[r2SCAN with semicore states] non-crystalline Ga-Zn oxide of metal composition Ga:Zn = 1:2, Zn atom (bonded to 4 O at 1.90 to 2.06 Å), quenched, defect-free, sample ID 5 (remark: such values missed their lab check; a learned potential made the glass): quadrupole coupling C_Q of ⁶⁷Zn = 17.1 MHz
[r2SCAN with semicore states] non-crystalline In-Zn oxide of metal composition In:Zn = 1:5, Zn atom (bonded to 4 O at 1.89 to 2.09 Å), quenched, defect-free, sample ID 5 (remark: such values missed their lab check; a learned potential made the glass): quadrupole coupling C_Q of ⁶⁷Zn = -21.5 MHz
[r²SCAN] non-crystalline In-Zn oxide of metal composition In:Zn = 1:3, Zn atom (bonded to 4 O; 3.69 Å from the defect) at an O vacancy (charge 0; the missing O was bonded to 2 In and 1 Zn; nearest metals Zn at 1.2 Å, In at 1.9 Å, In at 2.1 Å, Zn at 3.2 Å and Zn at 3.4 Å) (remark: such values missed their lab check; a learned potential made the glass; the sign means little, as η is near 1): quadrupole coupling C_Q of ⁶⁷Zn = -23.5 MHz, field-gradient asymmetry η = 0.95
[r²SCAN] non-crystalline Ga-Zn oxide of metal composition Ga:Zn = 1:5, Zn atom (bonded to 4 O; 3.50 Å from the defect) at interstitial H (charge +1; as a hydroxyl; nearest metals Zn at 2.3 Å, Zn at 2.5 Å, Zn at 2.5 Å, Zn at 2.6 Å and Zn at 2.7 Å) (remark: such values missed their lab check; a learned potential made the glass): quadrupole coupling C_Q of ⁶⁷Zn = -21.4 MHz, field-gradient asymmetry η = 0.87
[r²SCAN] non-crystalline Ga-Zn oxide of metal composition Ga:Zn = 1:1, Zn atom (bonded to 3 O; 3.96 Å from the defect) at an O vacancy (charge +2; the missing O was bonded to 2 Ga and 1 Zn; nearest metals Ga at 2.7 Å, Ga at 3.2 Å, Ga at 3.3 Å, Zn at 3.4 Å and Ga at 3.5 Å) (remark: such values missed their lab check; a learned potential made the glass; includes a lasting rearrangement of the glass): quadrupole coupling C_Q of ⁶⁷Zn = 48.1 MHz, field-gradient asymmetry η = 0.83